Within DD-PBE0 on HSE06 geometries, a rhodium interstitial in GaN (gallium(III) nitride) (charge +2, spin 1/2, about Cs symmetry, nucleus: Ga with 4 N at 1.82 to 2.11 Å and 1 Rh at 2.30 Å, 2.3 Å from the atom with the most spin, mean of 2 alike) (remark: the isotropic part lacks core polarization) is found to have an A_iso(⁶⁹Ga) of -41.0 MHz and an anisotropic part (A∥ − a_iso)/2 of the ⁶⁹Ga hyperfine interaction of 2.53 MHz.